First-principles data

Task: estimate the DFT (PBE) result for PtPdSi (P-43m).
Answer: energy of formation -0.68 eV per atom

Q: What does TPSS give for Li<sub>2</sub>TaPO<sub>6</sub> (R3) (remark: doubtful: it includes the strain energy of another functional's geometry)?
A: The energy of formation is -2.33 eV per atom.

Q: What does PET-OMat-S (machine-learned potential) give for Sr<sub>2</sub>HfMnO<sub>6</sub> (P4/mmm) (remark: not the ground state)?
A: The shear modulus (Hill average) is 94.80 GPa, the Young's modulus (Hill average) is 233.0 GPa, the elastic constant C11 is 287.7 GPa, the elastic constant C12 is 71.77 GPa, the elastic constant C13 is 65.49 GPa and the elastic constant C33 is 308.6 GPa.

Task: estimate the DFT (PBEsol) result for Zr<sub>2</sub>MoRu<sub>3</sub>Si<sub>3</sub> (Amm2) (-2% uniaxial strain along [100]).
Answer: volume 14.9 Å³ per atom

Q: What does r2SCAN+D3(BJ) give for Sb<sub>4</sub>S<sub>3</sub>Te<sub>3</sub> (C2/m) (+1% biaxial strain in the (001) plane)?
A: The lattice constant a is 20.87 Å, the lattice constant b is 4.125 Å, the lattice constant c is 6.900 Å, the density is 5.418 g/cm³, the mean distance to the nearest neighbour is 2.756 Å and the shortest distance from Te to its first shell of neighbours is 2.964 Å.

Q: What does DFT (PBE) give for Ga2PSb (P3m1) (on the lattice of In2PSb)?
A: The mean distance to the nearest neighbour is 2.634 Å and the mean distance from the Ga site to its 4 nearest neighbours is 2.731 Å.

Q: What does hybrid DFT (HSE06) give for a sheet of Cd2FeO6 (remark: doubtful: this k-mesh is coarse for a metal)?
A: The work function is 7.38 eV.

Task: estimate the DFT (PBEsol) result for HfNbO6Pb2 (P4/mmm).
Answer: lattice constant a 4.071 Å, lattice constant c 8.158 Å, density 9.601 g/cm³, mean distance to the nearest neighbour 2.194 Å, shortest distance from Nb to its first shell of neighbours 2.007 Å and longest distance from Nb to its first shell of neighbours 2.036 Å

Task: estimate the DFT (r2SCAN) result for ε-LiV<sub>2</sub>O<sub>5</sub> (remark: doubtful: it includes the strain energy of another functional's geometry).
Answer: energy of formation -2.54 eV per atom

Task: estimate the DFT (PBE) result for NbSbO<sub>5</sub> (Cc).
Answer: volume 12.2 Å³ per atom

Task: estimate the DFT (PBEsol) result for ZrAg (Pm-3m).
Answer: density 8.470 g/cm³, mean distance to the nearest neighbour 2.938 Å, lattice constant a 3.392 Å and shortest distance from Ag to another atom 2.938 Å

Task: estimate the PBE+U result for CsCrTa<sub>2</sub>O<sub>7</sub> (Pmc2<sub>1</sub>).
Answer: lattice constant a 11.38 Å, lattice constant b 5.207 Å and lattice constant c 5.435 Å